Q: What does PET-OMat-S (machine-learned potential) give for Hf2Sn (Cmmm) ((100)-plane biaxial strain: +1%)?
A: The lowest zone-centre optic mode frequency (negative when imaginary) is 84.21 cm^-1.

Q: What does DFT-PBEsol give for In2PAs (R3m) (+3% biaxial strain in the (0001) plane)?
A: The lowest zone-centre optic mode frequency (negative when imaginary) is 37.23 cm^-1.

Q: What does DFT (LDA) give for CaCuRuGe2 (I-4m2)?
A: The average volume per atom is 16.8 Å3/atom.

Q: What does DFT-PBEsol give for YRhAl5 (P4/mmm)?
A: The D(E) averaged from about 0.2 eV below to about 0.2 eV above EF is 0.263 states/eV per atom, the Hill shear modulus is 70.06 GPa, the Hill Young's modulus EH is 170.8 GPa, the stiffness matrix element C11 is 206.2 GPa, the stiffness matrix element C12 is 38.85 GPa and the stiffness matrix element C13 is 53.88 GPa.